Computed values

Formula; Space group; System; Method; Remark; Result
orthorhombic NiSi; Pnma; interstitial H diffusion; RPBE on rescaled r²SCAN geometries; not checked against measurements; "migration barrier for diffusion in three dimensions (without zero-point energy) 0.41 eV; migration barrier for diffusion in three dimensions (with zero-point energy from r2SCAN) 0.40 eV"
cubic Pt; Fm3̄m; interstitial F diffusion; RPBE on rescaled r²SCAN geometries; "not checked against measurements; run without spin, though r2SCAN would give the crystal moments"; "migration barrier for diffusion in three dimensions (without zero-point energy) 0.62 eV; migration barrier for diffusion in three dimensions (with zero-point energy from r2SCAN) 0.62 eV"
PtAl2; Fm-3m; Cl migration by the interstitial mechanism; r2SCAN meta-GGA; "not checked against measurements; a lower, broken-up form of the interstitial isn't counted; an unconverged hop may be higher; the barrier differs much at the rougher settings that chose the path"; "migration barrier for diffusion in three dimensions (without zero-point energy) 0.32 eV; migration barrier for diffusion in three dimensions (with zero-point energy) 0.32 eV"
cubic CoAl; Pm3̄m; interstitial S diffusion; r2SCAN meta-GGA; "not checked against measurements; run without spin, though r2SCAN would give the crystal moments; the small cell strains the interstitial, raising its energy; the small cell strains the saddle, raising its energy"; "migration barrier for diffusion in three dimensions (without zero-point energy) 0.58 eV; migration barrier for diffusion in three dimensions (with zero-point energy) 0.56 eV"
Mo; Im-3m; C migration by the interstitial mechanism; r2SCAN meta-GGA; this method missed its lab check on diffusivities; "migration barrier for diffusion in three dimensions (without zero-point energy) 1.34 eV; migration barrier for diffusion in three dimensions (with zero-point energy) 1.30 eV"
Rh; Fm-3m; P migration by the interstitial mechanism; r2SCAN meta-GGA; "not checked against measurements; the small cell strains the saddle, raising its energy"; "migration barrier for diffusion in three dimensions (without zero-point energy) 2.12 eV; migration barrier for diffusion in three dimensions (with zero-point energy) 2.10 eV"
Ru; P63/mmc; H migration by the interstitial mechanism; RPBE on rescaled r²SCAN geometries; the same calculation in r2SCAN missed its lab check on activation energies; "migration barrier for diffusion in three dimensions (without zero-point energy) 0.63 eV; migration barrier for diffusion in three dimensions (with zero-point energy from r2SCAN) 0.68 eV"
Cu; Fm-3m; Cl migration by the interstitial mechanism; RPBE on rescaled r²SCAN geometries; "not checked against measurements; the small cell strains the interstitial, raising its energy; the small cell strains the saddle, raising its energy"; "migration barrier for diffusion in three dimensions (without zero-point energy) 0.20 eV; migration barrier for diffusion in three dimensions (with zero-point energy from r2SCAN) 0.20 eV"
cubic Ir; Fm3̄m; interstitial F diffusion; PBEsol on rescaled r²SCAN geometries; not checked against measurements; "migration barrier for diffusion in three dimensions (without zero-point energy) 1.27 eV; migration barrier for diffusion in three dimensions (with zero-point energy from r2SCAN) 1.24 eV"
cubic Al; Fm3̄m; interstitial F diffusion; r2SCAN meta-GGA; not checked against measurements; "migration barrier for diffusion in three dimensions (without zero-point energy) 0.58 eV; migration barrier for diffusion in three dimensions (with zero-point energy) 0.58 eV"
cubic RuAl; Pm3̄m; interstitial He diffusion; r2SCAN meta-GGA; "not checked against measurements; the barrier differs much at the rougher settings that chose the path"; "migration barrier for diffusion in three dimensions (without zero-point energy) 0.39 eV; migration barrier for diffusion in three dimensions (with zero-point energy) 0.39 eV"
tetragonal CuAl₂; I4/mcm; interstitial C diffusion; RPBE on rescaled r²SCAN geometries; not checked against measurements; "migration barrier for diffusion in three dimensions (without zero-point energy) 1.82 eV; migration barrier for diffusion in three dimensions (with zero-point energy from r2SCAN) 1.79 eV"